Compound  Symmetry  Theory  Result
CsRb2NpBr6  P2_1/c  r2SCAN+U  electrons per atom (filled shells, Cs 5p) 6.0; band centre from the valence band top (filled shells, Cs 5p) -7.99 eV; electrons per atom (filled shells, Rb 4p) 6.0; band centre from the valence band top (filled shells, Rb 4p) -10.61 eV; electrons per atom (filled shells, Np 6d) 1.7; electrons per atom (filled shells, Np 5f) 4.2
Pd5Sn2  Ibam  r2SCAN meta-GGA  electrons per atom (filled shells, Pd 4d) 9.4; band centre from the Fermi level (filled shells, Pd 4d) -2.98 eV; electrons per atom (filled shells, Sn 5s) 1.4; band centre from the Fermi level (filled shells, Sn 5s) -8.09 eV; electrons per atom (filled shells, Sn 5p) 2.5; band centre from the Fermi level (filled shells, Sn 5p) -3.92 eV
Hf2Sb3Te  Cm  r2SCAN+rVV10  electrons per atom (filled shells, Te 5s) 1.7; band centre from the Fermi level (filled shells, Te 5s) -11.86 eV; electrons per atom (filled shells, Te 5p) 4.2; band centre from the Fermi level (filled shells, Te 5p) -3.54 eV
Na2Ce(CO3)(PO4)  P2_1/m  r2SCAN+U  electrons per atom (filled shells, P 3p) 1.0; band centre from the valence band top (filled shells, P 3p) -7.28 eV; electrons per atom (filled shells, O 2p) 4.9; band centre from the valence band top (filled shells, O 2p) -4.82 eV